First-principles data

| Formula | Case | Theory | Remark | Result |
|---|---|---|---|---|
| pseudomorphic niobium on silver (100) | - | RPBE | the same calculation in r2SCAN+rVV10 missed its lab check on wetting | layer 1 addition energy per atom, relative to the equilibrium bulk metal (negative: wets) 1.55 eV; areal energy cost of depositing the first monolayer from the bulk metal (negative if favorable) 2.80 J m⁻²; cohesive energy per atom of the first monolayer on the substrate, including film–substrate bonding, vs. free atoms (positive = bound) 4.84 eV; energy of the substrate-capped first monolayer relative to the uncapped overlayer, per film atom -0.81 eV |
| interstitial H in amorphous In2O3 | 180-atom sample no. 7, Fermi level at the conduction band minimum, against ½H2 | HSE06 (relaxed in HSE06) | a learned potential made the glass; not checked against measurements | defect formation energy at the lowest-energy site (q = -1, only the hydride counted for q = -1) 1.18 eV |
| H-covered Si(100)-p(2×1) with all dimers doubly occupied (one H per dimer Si) | C atom (in C10H24MoN3; bonded to N and 3 C; one of 2 alike) of the adsorbed product of the step Si-H* + Mo(NtBu)2(NMe2)2 → Si-Mo(NtBu)2(NMe2)* + HNMe2, coverage 0.85 per nm² | HSE06 ΔSCF on r2SCAN+rVV10 geometries | not checked against measurements; the product may have lower forms | core-level C 1s binding-energy shift (relative to C bonded to N and 3 C in gaseous Mo(NtBu)2(NMe2)2) -0.30 eV |
| self-supporting (100)-cut sheet of tetragonal anatase (I41/amd) TiO$_2$ made up of 8 layers of cations | 2×1 cell, with 4 × (O replaced by 2 F) on each face per 72 Å² cell | PBEsol on r2SCAN+rVV10 geometries | not checked against measurements; these methods wrongly put other TiO2 phases below rutile | energy relative to the bulk rutile (P42/mnm) phase and free HF and H2O at 0 K -217.2 meV per cation; total energy of the uncleaved crystal relative to that of bulk rutile (space group P42/mnm) -63.4 meV per cation |
| H/Si$_{0.5}$Ge$_{0.5}$(100)-(2×1) with two H per dimer, one on each atom | C atom (in C7H7O; bonded to H and 2 C; one of 5 alike) of reacted benzaldehyde (turned into C7H7O (with H from the slab, on Si)), coverage 0.82 per nm² | HSE06 ΔSCF on r2SCAN+rVV10 geometries | its lab check passed, but had no case like this; one random arrangement of the alloy; other products may be lower | C 1s XPS binding energy referred to the vacuum level of the surface before adsorption and calibrated to a single measured peak 289.24 eV |
| dissociation of gaseous Mg(O$_2$CH)$_2$⁻ into Mg(O$_2$CH) and O$_2$CH⁻ | - | ωB97M-V//ωB97X-D3(BJ) | not checked against measurements; the ion is at best metastable | dissociation energy at 0 K 2.16 eV |
| two-atom system of uncharged O and Ne in free space | lowest electronic state found, head-on collision, by centre-of-mass energy | scalar-relativistic Hartree-Fock | not checked against measurements | turning-point distance for a collision energy of 1000 eV 0.2804 angstrom; turning-point distance for a collision energy of 3000 eV 0.1554 angstrom |
| gaseous Si(OH)3(OEt) | name: ethoxytrihydroxysilane | B2GP-PLYP-D3(BJ)//ωB97X-D3(BJ) | not checked against measurements | ionisation energy (vertical) 10.78 eV; adiabatic ionization energy 9.76 eV |